PdLaP (P6₃/mmc, hexagonal), (112̄0) slab, 8.5 Å thin film
functional: r²SCAN+SOC
computed minimum vertical band gap: 0.435 eV

ZnKP, (112̄0) surface slab, ~10 Å thick, indexed on the ordered crystal's axes, outermost K replaced by Na
functional: HISS
computed minimum vertical band gap: 2.162 eV